First-principles data

At the HSE12s level, the (10-11) surface of AlB2-type TiB2 [P6/mmm] (12.1 Å film) (remark: doubtful: it includes the strain energy of another functional's geometry) shows a surface energy γ of 3.45 J m-2.